Calculated properties

Zn2CdMgBa2Se6 in No. 12
functional: HSE
calculated smallest direct gap: 2.865 eV

YRuCu intermetallic in No. 74
functional: r²SCAN
density of states within about 0.2 eV of the Fermi level: 0.583 states/eV per atom

Bi2O2S in No. 58, at 16 GPa
functional: GGA-PBEsol
remark: doubtful
static permittivity: 50.9

Ni2LiIO6 in No. 146
functional: LDA
net moment: 0.00 μB per atom

Pt2TiS2Se4 in No. 156
functional: rVV10
bulk modulus: 47 GPa

ordered HgSi0.25Ge0.75 in No. 25
functional: GGA-PBEsol
volume: 26.3 Å³ per atom

Al2BaPo4 in No. 97
functional: PET-MAD-S 1.6 (machine-learned potential)
energy of formation: -0.80 eV per atom

Na2AgAs in Cmcm, on the lattice of Na2AgSb
functional: TASK
calculated smallest direct gap: 1.831 eV

TiAgCuFr2Se4 in No. 21
functional: HISS+SOC
mean electron mass: 0.79 electron masses

LiSiNO in No. 59
functional: r²SCAN
lowest optical phonon at the zone centre (negative if imaginary): 235.7 cm⁻¹
mean electronic relative permittivity: 3.840
long-wavelength refractive index (mean over directions): 1.960

CoAsS in No. 31, +1.2% shear strain between [010] and [001]
functional: GGA-PBEsol
lowest optical phonon at the zone centre (negative if imaginary): 156.2 cm⁻¹

RuAuZn2 intermetallic in No. 225
functional: HSE
density of states within about 0.2 eV of the Fermi level: 0.308 states/eV per atom
mean Fermi velocity: 7.164 10⁵ m/s
shear modulus (Hill average): 73.51 GPa
Young's modulus (Hill average): 192.7 GPa
elastic constant C11: 231.0 GPa
elastic constant C12: 139.1 GPa

MgYAgAu in I4/mmm
functional: r²SCAN
density: 8.411 g/cm³
mean distance to the nearest neighbour: 2.939 Å
lattice constant a: 4.871 Å
lattice constant c: 13.91 Å
mean distance from Au to its 14 nearest neighbours: 3.187 Å
mean distance from Ag to its 14 nearest neighbours: 3.199 Å

TiNi2Ga intermetallic in No. 123
functional: r²SCAN+rVV10
density of states within about 0.2 eV of the Fermi level: 0.740 states/eV per atom
mean Fermi velocity: 2.942 10⁵ m/s

Cd4Mg2Se3STe2 in C2
functional: PBEsol+D3(BJ)
remark: doubtful: it includes the strain energy of another functional's geometry
energy of formation: -0.62 eV per atom

Ir2AgZn4 intermetallic in No. 65
functional: GGA-PBEsol
bulk modulus: 164 GPa